Computed values

formula, space group, case, method, remark, result
Nd2Au5Zn5, Pmmm, -, DFT-r2SCAN, 4f moments left out, net magnetic moment 0.00 μB/atom
Mo2Fe3Si, P63/mmc, (11-22) surface, DFT-r2SCAN, -, work function 4.25 eV
(01-12) AgGaAl2 surface, R-3m, -, DFT-r2SCAN, -, surface energy 0.81 J/m2
Ca6PtAg5, Cmmm, -, DFT-r2SCAN, -, volume 24.2 Å³/atom
CoRu3, P-6m2, -, DFT-r2SCAN, -, volume 12.9 Å³/atom
(011) Pd15TiSe32 surface, P1, -, DFT-r2SCAN, -, surface energy 0.41 J/m2
(31-1) Sc2Zr2N3 surface, C2/m, -, DFT-r2SCAN, -, work function 2.90 eV
(001) BaSm2S4 surface, Pnma, -, band alignment in G0W0 (on r²SCAN's bands), about 1.5 eV less on a face of like energy; 4f levels left out, ionisation energy by G0W0 6.93 eV; electron affinity by G0W0 3.78 eV; margin for making oxygen at pH 7 by G0W0 1.68 eV
Cu3Au-type Mg3In, -, -, DFT-r2SCAN, -, net magnetic moment 0.00 μB/atom
CaMn4Si2, P4_2/mnm, -, DFT-r2SCAN, -, calculated band gap 0.00 eV
Pd5SnSe2, I4/mmm, -, r²SCAN+rVV10, -, net magnetic moment 0.00 μB/atom
Ga4SnC4, P6_3mc, -, DFT-r2SCAN, -, volume 13.1 Å³/atom
BaZnOS, P63mc, -, DFT-r2SCAN, -, net magnetic moment 0.00 μB/atom
Sr3Ni2Ga3, C2/m, -, DFT-r2SCAN, -, formation energy -0.39 eV/atom
Ca6AuIn2, P-62m, -, DFT-r2SCAN, -, bulk modulus 32 GPa
CaCd24Be7O32, Cm, -, DFT-HSE06, -, calculated band gap with spin-orbit coupling 1.89 eV; density 6.35 g/cm³; energy above competing phases 86 meV/atom
K3Na8Fe(NO3)2(SO4)6·6H2O, R-3, (10-11) surface, r²SCAN+U+rVV10, -, surface energy 0.40 J/m2
BaY2Se3, P-3m1, -, r²SCAN+rVV10, -, volume 26.9 Å³/atom
(01-12) Hf3MnFe8 surface, R3m, -, DFT-r2SCAN, -, surface energy 2.51 J/m2
BiZrO4, P-1, -, DFT-r2SCAN, -, formation energy -2.38 eV/atom
Sr4Mg3Au, P4/mmm, -, DFT-r2SCAN, -, formation energy -0.21 eV/atom
Pd3Cu2, P4/mmm, (103) surface, DFT-r2SCAN, -, surface energy 1.69 J/m2
Bi4O4Se3, Cm, -, r²SCAN+rVV10, -, formation energy -0.96 eV/atom
(001) ThCr2Si2-type SrCo2P2 surface, -, -, DFT-r2SCAN, "on (001), N next to Sr, H to P", energy of NH3's fragments side by side in r2SCAN 0.16 eV